grain boundary diffusion of N along the Σ5 (210)[001] symmetric tilt grain boundary in fcc Rh | RPBE (remark: the same calculation in r2SCAN missed its lab check) | diffusion activation energy along [001], including any defect formation: 0.57 eV | diffusion activation energy along [1$\bar{2}$0], including any defect formation: 0.76 eV | minimum activation energy over directions, referenced to bulk diffusion: -0.56 eV | Q$_{gb}$,min − Q$_{bulk}$ + E$_{seg}$: -1.60 eV
dissociation of CFBr into CF and Br in the gas phase | CCSD(T)//ωB97X-D3(BJ) (remark: not checked against measurements) | energy required to break the bond at T = 0 K: 2.65 eV